LC-ωPBE-D3(BJ)/SMD//B3LYP-D4 run on aqueous cleavage of the Zn-O bond of Zn(OH)(H2O)2-OSn(OH)3 (a cluster model of an oxide of In, Ga, Zn or Sn, such as IGZO or ITO) by water, microsolvated by 3 additional waters, hydrolysis in pure water (remark: this method missed its lab check; includes the metal's uptake of water; the metal may hold too few waters; forms with a further bridge, which can be much lower, were left out) finished: G(reactant complex) − G(separated reactants) at 25 °C = -98.2 kJ/mol, ΔGTS relative to the free reactants for Zn–O bond scission at 25 °C = -64.0 kJ/mol, G(product complex) − G(separated reactants) at 25 °C = -71.8 kJ/mol
PBEsol on HSE06 geometries run on GaP, gold substitutional on gallium (AuGa), charge +1, spin 3/2, about Td symmetry, nucleus: Ga with 4 P at 2.36 Å, 9.44 Å from the atom with the most spin, mean of 4 alike (remark: the ground state is unsure; a mean over unlike nuclei or directions; not a gapped ground state in this method) finished: spin-up minus spin-down electron count in the atom's Voronoi cell = 0.001 electrons
optB88-vdW//rev-vdW-DF2 run on reaction Ti(CH2)(CH3)Cp2* → Ti(CH3)Cp2* + CH2* on Si/Ti-terminated C54-TiSi2(131) (axes a < b < c) (remark: the same calculation in rev-vdW-DF2 missed its lab check; an adsorbate's ring lies on the surface, and has nearly left its metal; a lower path, on which other bonds change too, may exist) finished: activation energy from the adsorbed reactant = 1.02 eV
r²SCAN run on amorphous In-Zn oxide (In:Zn = 5:1), Zn atom (bonded to 4 O; 3.00 Å from the defect) at an O vacancy holding two H (charge 0; as two H on metals; the missing O was bonded to 3 In; nearest metals In at 2.0 Å, In at 2.1 Å, In at 2.2 Å, In at 3.3 Å and Zn at 3.3 Å) (remark: such values missed their lab check; a learned potential made the glass) finished: C_Q(⁶⁷Zn) = -12.8 MHz, asymmetry parameter of the nuclear quadrupole interaction = 0.76
r²SCAN run on B₂Ta in #191, vacancy-assisted titanium migration, replacing tantalum, with a tantalum-site vacancy as its partner (remark: not checked against measurements; the ideal crystal is unstable in this method) finished: vacancy–solute binding energy, positive for attraction = -0.02 eV
PBEsol ΔSCF on r2SCAN+rVV10 geometries run on bare GaAs(110) surface, C atom (bonded to 2 H, C and Al; one of 2 alike) of intact adsorbed AlEt3, adsorbate coverage of 0.74 per nm² (remark: its lab check passed, but had no case like this; partly dissociated, with a bond stretched by over 18%) finished: C 1s core-level binding energy (CLBE, from the surface's pre-adsorption vacuum level, aligned to one measured peak) = 288.61 eV
r2SCAN+rVV10 run on Ni cluster of 5 atoms on the Si(111) surface, each top Si site bearing a single CH₃, lowest-energy isomer identified, without surface reaction (remark: this method missed its lab check; an atom lies within the surface; the lowest form lies wholly beneath the top layer; a larger cell may hold a lower, longer shape) finished: binding energy per atom relative to isolated adatoms (positive = bound) = 0.26 eV, energy required to detach a single atom from the cluster onto the bare surface as an isolated adatom = 0.21 eV, energy per metal atom referenced to the bulk phase of the metal = 0.54 eV, energy cost of dividing into two surface-bound clusters with 3 and 2 atoms = 0.84 eV
r²SCAN run on 4H-CSi, scandium-vacancy pair (ScSi–VSi), hk configuration on the Si sublattice, M = 2 μB (q = -1) and 3 μB (q = -2), metastable geometry in the -1 charge state (remark: the same atoms are lower as another defect; may be a broken-symmetry spin state; the spin is unsure; the pair isn't bound at some charges; this method missed its lab check) finished: charge-state transition level (−/2−) referenced to the VBM = 1.28 eV, charge-state transition level (−/2−) under the CBM = 1.32 eV
r²SCAN run on crystalline silicon (Fd-3m) doped to 1.5×10²¹ cm⁻³ with substitutional magnesium (3.12 atomic percent), periodically doped with neutral impurities, r2SCAN cell parameters from before doping, excluding SOC (remark: not checked against measurements; its carriers are neither clearly free nor bound) finished: conduction-band shift ΔEc relative to the undoped crystal, aligned at the host cores = 0.158 eV, fraction of spectral weight preserved at the conduction band edge = 93 %, CBM weight on Mg = 1.1 %
transition-state theory with Eckart tunneling on ωB97M-V//ωB97X-D3(BJ) run on WCl₂F₄ + HCl → WCl₃F₃ + HF (gas-phase protonolysis) (remark: this method missed its lab check on rates) finished: log10 per-collision reaction probability (HPL, 100 °C) = -18.6, log10 per-collision reaction probability (HPL, 200 °C) = -15.5, log10 per-collision reaction probability (HPL, 300 °C) = -13.5, log10 per-collision reaction probability (HPL, 400 °C) = -12.0
B3LYP-D4/C-PCM run on intermediate IM2 in the Si-O bond-breaking reaction of HF₂⁻(aq) with the SiO₂ model cluster Si(OSiH₃)F₂-OSiH₃, no further explicit waters, etchant at 1 mol/L, associative path; at this point: adduct finished: length of the Si–O bond to the leaving group = 1.724 Å
RPBE on rescaled r2SCAN geometries run on AlNb₃ in #223, freestanding [110]-oriented nanowire, 0.92 nm in diameter,, 28-atom Al₇Nb₂₁ repeat unit, axial transport at 300 K (remark: not checked against measurements; functionals differ widely on its moments) finished: conductance in the ballistic limit = 1.11 G₀, ballistic conductance per unit area = 0.127 ×10¹⁵ S/m², ballistic conductance per unit area normalised by its bulk value = 0.128, bulk-normalized conductivity (CRTA, same τ as bulk) = 0.0481, majority-spin fraction of the ballistic conductance = 41 %
optB86b-vdW on r2SCAN geometries run on Si₃Ti₅ in #193, osmium substitutional on silicon (OsSi), chemical potentials bounded by the elemental phases or spontaneous vacancy formation, competing compounds not considered (remark: not checked against measurements) finished: solution energy of Os under Ti-rich conditions, relative to bulk Os = -0.30 eV, solution energy of Os under Si-rich conditions, relative to bulk Os = 1.77 eV
r2SCAN+rVV10 run on amorphous Y2Si2O7, one Ar atom, at one cell's lowest site, centred 2.48 Å from the nearest atom of the undisturbed glass, closest contact Ar to O 2.78 Å (remark: not checked against measurements; a learned potential made the glass) finished: binding energy of the dissolved species in the host (free gas as zero, negative if bound) = 0.45 eV, zero-point energy (ZPE) contribution to the energy of solution = 0.03 eV
r²SCAN run on amorphous In2O3, O atom (bonded to 4 In at 2.22 to 2.32 Å), defect-free, quenched sample 5 (remark: such values missed their lab check; a learned potential made the glass; the sign means little, as η is near 1) finished: ¹⁷O quadrupole coupling C_Q (eQV_zz/h) = 2.15 MHz, asymmetry parameter of the nuclear quadrupole interaction = 0.90
LAK on r2SCAN geometries run on amorphous indium-zinc oxide (1:3 In:Zn), Zn atom (bonded to 3 O and 1 H; to 4 O without the defect; 1.65 Å from the defect) at an O vacancy holding one H (charge -1; as H on metal; the missing O was bonded to 1 In and 3 Zn; nearest metals Zn at 1.9 Å, Zn at 2.0 Å, Zn at 2.1 Å, In at 2.2 Å and Zn at 3.1 Å) (remark: such values missed their lab check; a learned potential made the glass; it may ionize in a larger cell; metals trap two of the electrons, and in HSE06 such forms are almost never as stable as charge +1; the sign means little, as η is near 1) finished: C_Q(⁶⁷Zn) = -20.4 MHz
r2SCAN on HSE06 geometries run on GaN, arsenic-lithium pair (AsN–LiGa), charge +1, spin 1/2, about C1 symmetry, nucleus: N with 3 Ga at 1.89 to 1.91 Å and 1 Li at 1.93 Å, 2.84 Å from the atom with the most spin (remark: a lower, rearranged state exists) finished: e²Qq/h (¹⁴N) = -1.37 MHz, spin-up minus spin-down electron count in the atom's Voronoi cell = 0.104 electrons
r2SCAN on HSE06 geometries run on alpha-Al₂O₃ in #167, iridium substitutional on aluminum (IrAl), charge -3, spin 1/2, about C1 symmetry, nucleus: Al with 6 O at 1.89 to 2.08 Å, 2.56 Å from the atom with the most spin (remark: this charge is never the stable one; the isotropic part lacks core polarization) finished: ²⁷Al Fermi contact coupling A_iso = 27.3 MHz, ²⁷Al anisotropic hyperfine constant b (A∥ = a + 2b) = 4.35 MHz
r²SCAN run on zinc-blende InP in F-43m, Be on In's site next to a vacancy of P, charge 0, Cs symmetry, local vibrational mode: the 7th highest of 9, in a phonon gap finished: KE(defect Be)/KE(mode) = 0.25, largest single-atom fractional contribution to the mode kinetic energy among the 3 P neighbors 2.17 Å away from the Be of the defect = 0.19, fraction of the mode's kinetic energy on a P atom 2.17 Å from the defect's Be atom (2nd largest fraction among 3 such atoms) = 0.18, 3rd largest fractional contribution to the mode kinetic energy among the 3 P neighbors 2.17 Å away from the Be of the defect = 0.13, angular deviation from ⟨111⟩ of the motion of the beryllium atom in the defect = 2 deg
HSE06 on r2SCAN geometries run on amorphous InGaZnO4, O atom (neighbours Ga at 1.90 Å (which has 5 O), Ga at 1.94 Å (5 O), Ga at 2.07 Å (5 O), In at 2.17 Å (5 O); 2.34 Å from the defect) at an O vacancy with one H 2.9 Å away (charge 0; as H on metal; the missing O was bonded to 3 In and 1 Ga; the metals nearest to the vacant site are In at 1.8 Å, In at 2.2 Å, Ga at 2.2 Å, In at 3.4 Å and In at 3.6 Å) (remark: not checked against measurements; a learned potential made the glass; it may ionize in a larger cell; this form is never the stable one in HSE06) finished: ¹⁷O isotropic hfcc = -68.5 MHz, principal ¹⁷O hyperfine coupling constant of smallest magnitude = -59.2 MHz, ¹⁷O hyperfine tensor eigenvalue of second-largest magnitude = -59.5 MHz, ¹⁷O hyperfine principal value (largest in magnitude) = -86.7 MHz
harmonic transition-state theory on optB88-vdW//rev-vdW-DF2 run on the reaction Ta(CH3)3Cl2* → Ta(CH3)3Cl* + Cl* on Si-terminated TaSi2(10-12) precovered with 7.9 Cl per nm², 1.53 nm² cell (remark: the same calculation in rev-vdW-DF2 missed its lab check on clean surfaces' barriers; the layer has a lower arrangement that the search missed; the surface itself rearranges; counts from the reactant's rearranged layer; the top may be too high, as its layer is in a higher form than the reactant's; may include a further rebuilding of the surface; no saddle was found on the path; may be too fast, as any rise to the separated fragments isn't counted) finished: log10 of the probability of reaction per impinging gas molecule at 300 °C, provided the layer does not block it = -8.2
rev-vdW-DF2 on r2SCAN+rVV10 geometries run on non-crystalline WO₃, reaction W-O + NH3 → W-NH2 + H-O of one molecule with one W-O bond, one typical bond, r = 1.93 Å, θ(W–O–W) = 109°, nearest neighbors of attacked W: 6 O, of leaving O: 2 W (remark: the same calculation in r2SCAN+rVV10 missed its lab check on reaction energies; a learned potential made the glass; its cells are open ones, with large voids; the search is unsure in glasses with a metal; the attacked bond doesn't fully break) finished: ΔEr with respect to the isolated gas molecule and the empty glass host (exothermic if < 0) = 0.08 eV
transition-state theory on r2SCAN+rVV10 with PBEsol's prefactor run on single Co adatom at an A step (with a square microfacet) of Pt(111) (remark: this method missed its lab check on barriers; the slab's magnetism may be an artefact; the prefactor is assumed, and may be tenfold off) finished: push-out rate per path for descending the step at 25 °C = 1e+06 s⁻¹, push-out rate per path for descending the step at 100 °C = 2e+07 s⁻¹, push-out rate per path for descending the step at 250 °C = 6.2e+08 s⁻¹, push-out rate per path for descending the step at 400 °C = 4.1e+09 s⁻¹
rev-vdW-DF2 run on dissociation of adsorbed N₂O into adsorbed N₂ and O on CH₂CHCH₂-precovered Ru(0001) (2.9 CH₂CHCH₂ per nm²), cell cross-section 1.02 nm^2 (remark: not checked against measurements) finished: ΔE_rxn (species adsorbed separately) = -2.56 eV